Computed values

Task: estimate the PBEsol+DMFT result for PtNi5 (P-6m2) (-0.75% biaxial strain in the (0001) plane).
Answer: maximum PM-phase persistent d-shell moment 0.427 μB, largest instantaneous d-electron local moment 1.051 μB and quasiparticle mass enhancement factor m*/mb 2.407

Q: What does PBEsol+DMFT give for ZrTiSi (I4/mmm)?
A: The maximum PM-phase persistent d-shell moment is 0.308 μB, the largest instantaneous d-electron local moment is 1.660 μB and the quasiparticle mass enhancement factor m*/mb is 1.232.

Q: What does PBEsol+DMFT give for trigonal TaTiSi₂C₄ (P3m1)?
A: The maximum PM-phase persistent d-shell moment is 0.034 μB, the largest instantaneous d-electron local moment is 1.459 μB and the quasiparticle mass enhancement factor m*/mb is 1.017.

Q: What does PBEsol+DMFT give for MoGeO2 (C2/m)?
A: The maximum PM-phase persistent d-shell moment is 0.117 μB, the largest instantaneous d-electron local moment is 1.633 μB and the quasiparticle mass enhancement factor m*/mb is 1.123.

Task: estimate the PBEsol+DMFT result for trigonal PdTeSe (P3m1).
Answer: maximum PM-phase persistent d-shell moment 0.034 μB, largest instantaneous d-electron local moment 0.876 μB and quasiparticle mass enhancement factor m*/mb 1.025

Task: estimate the PBEsol+DMFT result for Hf2ZrNbN4 (P4mm).
Answer: maximum PM-phase persistent d-shell moment 0.120 μB, largest instantaneous d-electron local moment 1.603 μB and quasiparticle mass enhancement factor m*/mb 1.057

Task: estimate the PBEsol+DMFT result for 1T-PdSe₂.
Answer: maximum PM-phase persistent d-shell moment 0.038 μB, largest instantaneous d-electron local moment 0.945 μB and quasiparticle mass enhancement factor m*/mb 1.033

Q: What does PBEsol+DMFT give for tetragonal Nb-Ag compound NbAg₄ (I4/m)?
A: The maximum PM-phase persistent d-shell moment is 0.868 μB, the largest instantaneous d-electron local moment is 2.033 μB and the quasiparticle mass enhancement factor m*/mb is 1.522.